compound	symmetry	system	functional	remark	result
Ti	P63/mmc	randomly placed interstitial B atoms, 6.2 per 100 lattice sites	PBEsol	-	shortest distance from B to the nearest B 3.10 Å; shortest distance from B to the nearest Ti 2.12 Å; shortest distance from Ti to the nearest Ti 2.60 Å
Rh₈₀B₂₀ in the amorphous state	-	melt-quenched	PBEsol	a learned potential made the glass	shortest distance from B to the nearest B 1.91 Å; shortest distance from B to the nearest Rh 2.01 Å; shortest distance from Rh to the nearest Rh 2.42 Å